{"formula": "hydroxylated bixbyite In2O3(111), with 3.4 bridging OH per nm²", "case": "reaction OH* + MeOH → OMe* + H2O (surface group's replacement), 1.78 nm² cell", "xc": "rev-vdW-DF2//r2SCAN+rVV10", "remark": "not checked against measurements", "E_ads of the unreacted molecule (negative = bound) [eV]": -1.04, "overall reaction energy, from separated reactants to separated products [eV]": -0.02, "reaction energy from separated reactants to adsorbed products, before desorption [eV]": -0.78, "energy required to desorb the gaseous product [eV]": 0.76}
{"formula": "α-cristobalite SiO2(101) with 4.9 single silanols per nm²", "case": "reaction O-AlMe(OiPr)* + NH3 → O-AlMe(NH2)* + iPrOH (co-reactant's ligand exchange; following O-H* + AlMe2(OiPr) → O-AlMe(OiPr)* + CH4; the grafted Al is bonded to one O and one OH of the surface), 1.63 nm² cell", "xc": "HSE06-D3(BJ)//r2SCAN+rVV10 with a ωB97M-V cluster correction", "remark": "not checked against measurements; includes a rearrangement of the surface", "binding energy of the reactant to the surface (negative if bound) [eV]": -0.79}
{"formula": "InN(0001) with co-adsorbed H on surrounding sites", "case": "reaction AlCl3(g) + NH2* → NH(AlCl2)* + HCl(g) (exchange with a surface group; the two bonds swap partners) at a surface In atom, H on three top atoms in four, a neighbouring In bears H, 1.30 nm² cell", "xc": "RPBE//r2SCAN+rVV10", "remark": "not checked against measurements; the surface rearranged as it relaxed", "E_ads of the unreacted molecule (negative = bound) [eV]": -1.55}
{"formula": "(2×1)-reconstructed Ge(100) surface with one OH/H pair on every dimer and all OH on the same side of the row", "case": "etch step (*Ge)2(*GeH)Ge(OH) + HCl(g) → (*Ge)(*GeH)GeCl(OH) + *GeH (HCl breaking the Ge-Ge back bond), at the Ge that starts bonded to O at 1.80, Ge at 2.44, Ge at 2.45 and Ge at 2.52 Å, whose 2.45 Å bond breaks, 1.28 nm² cell", "xc": "HSE06-D3(BJ)//r2SCAN+rVV10 with a ωB97M-V cluster correction", "remark": "not checked against measurements; a proton is already shared or passed in the adsorbed state", "adsorption energy ΔE_ads of the unreacted species (more negative = more strongly bound) [eV]": -0.68}
{"formula": "Si(100)-(2×1):Cl with one Cl per dimer atom", "case": "etch step (*Si)2(*SiCl)SiCl + HCl(g) → (*Si)(*SiCl)SiCl2 + *SiH (HCl breaking the Si-Si back bond; doped with As; As in place of a subsurface Si, two bonds from the site), 1.18 nm² cell", "xc": "HSE06-D3(BJ)//r2SCAN+rVV10", "remark": "not checked against measurements; a state is metallic, and so sensitive to the k-mesh; its electronic state is in doubt", "adsorption energy ΔE_ads of the unreacted species (more negative = more strongly bound) [eV]": -0.16, "reaction energy ΔE at the best site identified (product minus isolated reactants) [eV]": 0.21}
{"formula": "GaN(0001) with three F for every four top Ga atoms", "case": "etch step *GaF + HCl(g) → *GaF-Cl + H (on 1 N), where Cl is shared with Ga (HCl splitting its H-Cl bond), at a site where one Ga atom starts bonded to F at 1.77, N at 1.95, N at 1.97, N at 1.97 Å, 1.05 nm² cell", "xc": "HSE06-D3(BJ)//r2SCAN+rVV10", "remark": "not checked against measurements; the polar slab has an unscreened field", "adsorption energy E_ads prior to reaction, with negative values for exothermic adsorption [eV]": -0.21}
{"formula": "Si0.5Ge0.5(100) terminated by Si(OH)–Ge(H) dimers, on alternate sides of the row", "case": "etch step (*GeH)(*Si)2Si(OH) + HBr(g) → (*GeH)(*Si)SiBr(OH) + *SiH (HBr breaking the Si-Si back bond), at a site where one Si atom starts bonded to O at 1.66, Si at 2.35, Si at 2.37, Ge at 2.47 Å, 1.22 nm² cell", "xc": "ωB97M-V//r2SCAN+rVV10", "remark": "not checked against measurements; one random arrangement of the alloy", "adsorption energy E_ads prior to reaction, with negative values for exothermic adsorption [eV]": -0.38, "ΔE (separated reactants → product, best site) [eV]": -0.78}
{"formula": "clean InSb(110)", "case": "reaction Al(CH3)3(g) → Al(CH3)2* + CH3* (dissociative adsorption; Al(CH3)2 goes to the Sb atom and CH3 to the In atom) at two bonded surface atoms (bare In and bare Sb), 1.80 nm² cell", "xc": "RPBE//r2SCAN+rVV10", "remark": "not checked against measurements", "E_ads of the unreacted molecule (negative = bound) [eV]": 0.22, "overall reaction energy, from the separated reactants to the product [eV]": 0.32}
{"formula": "GaAs(110) clean surface", "case": "reaction Sb(CH3)3(g) → Sb(CH3)2* + CH3* (dissociative adsorption; Sb(CH3)2 goes to the As atom and CH3 to the Ga atom) at two top atoms that face each other across a trough (bare Ga and bare As), 1.35 nm² cell", "xc": "RPBE//r2SCAN+rVV10", "remark": "not checked against measurements", "E_ads of the unreacted molecule (negative = bound) [eV]": -0.13, "overall reaction energy, from the separated reactants to the product [eV]": 0.32}
{"formula": "β-phase Si3N4 (10-10) surface functionalized with NH2 at 4.5 groups/nm² and NH at 4.5 groups/nm²", "case": "etch step (*N)2SiF2 + H2O(g) → (*N)SiF2(OH) + *NH (H2O breaking the Si-N back bond; once the site has reacted with 1 HF), 1.32 nm² cell", "xc": "RPBE//r2SCAN+rVV10", "remark": "not checked against measurements", "adsorption energy ΔE_ads of the unreacted species (more negative = more strongly bound) [eV]": -0.29, "energy of the product state with respect to the non-interacting reactants [eV]": 0.16}
{"formula": "bare InAs(110)", "case": "etch step *InF + F2(g) → *InF-F + F (on 1 As), where F is shared with In (F2 splitting its F-F bond; once the site has reacted with 1 F2), 1.57 nm² cell", "xc": "r2SCAN+rVV10", "remark": "not checked against measurements", "adsorption energy E_ads prior to reaction, with negative values for exothermic adsorption [eV]": -0.23, "reaction energy ΔEr from the isolated reactants to the product [eV]": -5.62}
{"formula": "clean α-MoO3(010)", "case": "ligand transfer O* + GeF4 → O-GeF3* + F*, which hands F to a top Mo atom (originally bonded to 6 O), 1.29 nm² cell", "xc": "r2SCAN+rVV10", "remark": "not checked against measurements; the slab may be too thin", "adsorption energy E_ads prior to reaction, with negative values for exothermic adsorption [eV]": -0.41, "reaction energy ΔEr from the isolated reactants to the product [eV]": 0.19}